## Ti₃Rh₃Pt₃CuPd₂ in P-1, No. 2
SCAN+rVV10 results
remark: doubtful: it includes the strain energy of another functional's geometry
formation energy referenced to the Pmmm phases of TiRhPtPd and TiRhPtCu: 0.582 meV/atom